{"formula": "CaTi5O11", "sg": "Pnma, #62", "xc": "HSE06", "calculated least direct gap [eV]": 4.50}
{"formula": "tin disulfide (SnS2)", "sg": "Fd-3m, #227", "xc": "r2SCAN+rVV10", "magnetic moment [μB/atom]": 0.0}
{"formula": "Sc2SiS", "sg": "P63/mmc, #194", "xc": "PBEsol", "magnetic moment [μB/atom]": 0.0}
{"formula": "U4Zr5C9", "sg": "C2/m, #12", "case": "isolated Cu impurity", "xc": "r2SCAN", "heat of solution of Cu [eV]": 2.95, "heat of solution of Cu at saturation [eV]": 2.95, "change of volume by one atom of Cu [Å³]": 9.9, "excess of the heat at saturation over that from the element [eV]": 0.00}
{"formula": "BaRhPdInSn", "sg": "P4/nmm", "case": "(100) surface", "xc": "r2SCAN", "work function [eV]": 3.5}
{"formula": "GeSi9", "sg": "P-4, #81", "xc": "r2SCAN", "magnetic moment [μB/atom]": 0.0}
{"formula": "RhBi3", "sg": "Pnma, #62", "case": "(0 0 1)-oriented surface, slab: large", "xc": "BEEF-vdW, on RPBE's structures", "adsorption energy of OH by BEEF-vdW [eV]": 0.28, "adsorption energy of OOH by BEEF-vdW [eV]": 3.36, "adsorption energy of OH less that of OOH by BEEF-vdW [eV]": -3.08}
{"formula": "Sb4Se3", "sg": "R-3m, #166", "xc": "r2SCAN+rVV10", "formation energy [eV/atom]": -0.2}
{"formula": "ZnSiO2(OH)2", "sg": "P2/c, #13", "xc": "r2SCAN+D4", "volume [Å³/atom]": 10}
{"formula": "Ta2In2C", "sg": "P63/mmc", "xc": "r2SCAN", "volume [Å³/atom]": 17}
{"formula": "α-silver aluminate", "xc": "HSE06", "magnetic moment [μB/atom]": 0.0}
{"formula": "ZnTiMoO6", "sg": "Pbcn", "xc": "HSE06", "formation energy [eV/atom]": -2.3}
{"formula": "Sc3BO2", "sg": "P63/mmc, #194", "xc": "r2SCAN", "magnetic moment [μB/atom]": 0.0}
{"formula": "PrIF2", "sg": "R-3m, #166", "xc": "r2SCAN+rVV10", "remark": "4f moments left out", "magnetic moment [μB/atom]": 0.0}
{"formula": "SrSnSe2", "sg": "P21/c, #14", "case": "(1 0 0)-oriented surface", "xc": "r2SCAN+rVV10", "surface energy [J/m2]": 0.4}
{"formula": "Cs2CaGeCl6", "sg": "Fm-3m, #225", "xc": "HSE06", "calculated least direct gap [eV]": 4.73, "calculated band gap with spin-orbit coupling [eV]": 4.71}